{"formula": "MgVGe (magnesium vanadium germanide)", "sg": "P4/nmm", "case": "(100) face, 9.5 Å film", "xc": "DFT (PBEsol)", "calculated band-gap energy [eV]": 0.00}
{"formula": "Ba-Pt-In-Sn compound BaPt₂InSn", "sg": "P2₁/m", "xc": "SevenNet-0 (machine-learned potential)", "remark": "without LO-TO splitting", "maximum zone-center phonon frequency (no LO-TO splitting) [1/cm]": 148}
{"formula": "ordered PtS₁.₅Se₀.₅", "case": "Te at the S position (site 1 of 3) in a sheet, 8.33% Te", "xc": "hybrid DFT (HSE06)", "remark": "doubtful", "electron affinity (EA) [eV]": 4.09}
{"formula": "SrCoSeO₆", "sg": "P312", "xc": "DFT (PBEsol)", "remark": "without LO-TO splitting", "maximum zone-center phonon frequency (no LO-TO splitting) [1/cm]": 704}
{"formula": "Sr2Rh3Sn", "sg": "R-3m", "case": "Ba substituting for Sr, 1 in 8", "xc": "DFT (PBEsol)", "mean density of states in a window of roughly ±0.4 eV centred on EF [states/eV per atom]": 0.640}
{"formula": "Fe₃As (iron arsenide)", "sg": "P6₃/mmc", "xc": "mBEEF", "mean density of states in a window of roughly ±0.2 eV centred on EF [states/eV per atom]": 0.507, "spin polarization near the Fermi level [%]": -10.50, "largest local spin magnetic moment μ_spin [μB]": 2.550}
{"formula": "1T-NbSe₂", "case": "Ni at the Nb position, 11.1% Ni", "xc": "r2SCAN+rVV10", "cell parameter a [Å]": 3.505, "c lattice constant [Å]": 6.172, "mean dopant-site bond length (CN = 6) [Å]": 2.412, "relative change in mean atomic volume [%]": -0.799}
{"formula": "NaO₂Br", "sg": "P2₁/c", "case": "(010) face, 17.0 Å film", "xc": "DFT (PBEsol)", "electron affinity (EA) [eV]": 2.89}
{"formula": "Bi₃Te₂Se₂", "sg": "C2/m", "case": "(110) face, 12.5 Å film", "xc": "DFT (r2SCAN)", "specific surface energy [J m-2]": 0.27}
{"formula": "GaAlSe3", "sg": "C2/m", "case": "sheet, 2 layers", "xc": "GAM", "effective mass of electrons [m_e]": 0.22}
{"formula": "Ti₂NbC (titanium niobium carbide)", "case": "(100)-oriented film, about 10 Å thick (on the ordered crystal's own axes)", "xc": "HSE12s", "mean density of states in a window of roughly ±0.2 eV centred on EF [states/eV per atom]": 0.785}
{"formula": "In2Ga5PAs6", "sg": "Cm", "case": "Si substituting for As (site 1 of 6), 1 in 18", "xc": "DFT (PBEsol)", "remark": "doubtful", "substitution energy E_sub [eV]": 1.18}
{"formula": "SrB2C2", "sg": "I4/mcm", "case": "(101) surface, 8.9 Å film", "xc": "PET-OMAD-S (machine-learned potential)", "specific surface energy [J m-2]": 1.30}
{"formula": "SrFeGa4", "sg": "Pmma", "case": "Si substituting for Ga (4-fold site), 1 in 16", "xc": "r2SCAN+rVV10", "remark": "doubtful: it includes the strain energy of another functional's geometry", "substitution energy E_sub [eV]": 0.01}
{"formula": "Sn₂Ge₂BSi₇", "sg": "Cm", "case": "far pair", "xc": "DFT (PBEsol)", "remark": "doubtful: the reference from which the result counts may be unsound", "pair interaction energy (negative = attractive) [eV]": -0.074}
{"formula": "Au-Ag compound Au₃Ag₂", "sg": "P4/m", "xc": "DFT (r2SCAN)", "volume per atom [Å3/atom]": 17.4}